DFT results

Formula; Method; Calculated energy gap [eV]; experiment
B1 RbBr; LAK; 4.8; band gap 7.2 eV (NaCl structure)